compound	symmetry	case	method	remark	result
Pca2₁ Hf₀.₅Zr₀.₅O₂ with 12.5% Ho on cation sites, compensated by vacancies on 3.12% of O sites	-	fully relaxed, single Hf₁₄Zr₁₄Ho₄O₆₂ SQS	r2SCAN+rVV10	-	mean Born effective charge of Ho 3.94 e; mean Born effective charge of Hf 5.17 e; mean Born effective charge of Zr 5.28 e; mean Born effective charge of O -2.61 e
amorphous phase of InGaZnO₄ (3 K/ps quench)	-	Ga atom (bonded to 4 O; 3.88 Å from the defect) at interstitial H (charge +1; as a hydroxyl; nearest metals Ga at 2.2 Å, Zn at 2.4 Å, Zn at 2.4 Å, Zn at 2.5 Å and In at 2.7 Å)	LAK on r2SCAN geometries	such values missed their lab check; a learned potential made the glass	quadrupole coupling C_Q of ⁷¹Ga 11.6 MHz
reaction Cu(hfac)(cod)* → Cu(cyclo[CH2CH2CHCHCH2CHCHCH])(hfac)* + H* on Al-terminated θ-CuAl2(001) precovered with 13.7 H per nm²	-	1.83 nm² cell, cod: 1,5-cyclooctadiene, hfac: hexafluoroacetylacetonate	r2SCAN+rVV10//rev-vdW-DF2	the same calculation in rev-vdW-DF2 missed its lab check on clean surfaces' barriers; the surface itself rearranges; the layer rearranges into a higher form than its reference, and a lower one may exist; may include a further rebuilding of the surface; any barrier to entering the layer is left out	energy of the transition state relative to the gas-phase reactant -1.38 eV
α-alumina	R-3c	missing O atom adjacent to La on the Al site, charge +2, atom: O with 4 Al at 1.85 to 2.16 Å and 1 La at 2.80 Å, 2.6 Å from the defect	HSE06 ΔSCF on r2SCAN geometries	such values missed their lab check	core-level O 1s binding-energy shift (relative to the perfect crystal) 0.66 eV
SiH₃N(CH₃)₂ adsorbed on Si-terminated PtSi(011) (b < a < c) precovered with 15.8 Si nm⁻²	-	supercell area of 1.58 nm²	r2SCAN+rVV10//rev-vdW-DF2	the same calculation in rev-vdW-DF2 missed its lab check on clean surfaces; the surface itself rearranges; the search may have missed a lower arrangement of the layer	adsorption energy (negative if bound) -1.16 eV; change in adsorption energy from the clean surface (positive if weaker) 0.46 eV
amorphous gallium-zinc oxide (1:2 Ga:Zn)	-	Zn atom (bonded to 3 O; to 4 O without the defect; 2.67 Å from the defect) at interstitial H (charge -1; as H on metal; nearest metals Zn at 1.7 Å, Ga at 1.7 Å, Zn at 2.7 Å, Zn at 3.0 Å and Zn at 3.1 Å)	LAK on r2SCAN geometries	such values missed their lab check; a learned potential made the glass; usually not the lowest form at this charge	quadrupole coupling C_Q of ⁶⁷Zn 51.4 MHz
single Ga atom adsorbed on Fe(100)	-	-	transition-state theory on r2SCAN+rVV10 with RPBE's prefactor	this method missed its lab check on barriers	rate per path of hopping in the easiest direction (25 °C) 0.0012 s⁻¹; rate per path of hopping in the easiest direction (100 °C) 1.6 s⁻¹; rate per path of hopping in the easiest direction (250 °C) 5900 s⁻¹; rate per path of hopping in the easiest direction (400 °C) 560000 s⁻¹
amorphous HfO2 on amorphous In3GaZn2O8	-	Hf atom (bonded to 6 O at 2.00 to 2.27 Å; 3.1 Å from the defect's centre; 4.4 Å into the amorphous HfO2 from the interface) at an O vacancy (charge +2; 5.5 Å into the amorphous HfO2 from the interface) in a stack	r2SCAN ΔSCF on HSE06 geometries	atoms' shifts narrowly missed their lab check; one small model of the interface; includes a wider rearrangement of the stack; atoms move off their sites; the frozen core made Hf's shifts 21% too large in test molecules; not converged with the cell's size	core-level Hf 4f binding-energy shift (relative to the same atom without the defect) 0.67 eV